Simulation summary

Calculations on Fe5AlSi4 (No. 123) with r2SCAN meta-GGA yield an atomic volume of 10.3 Å3/atom.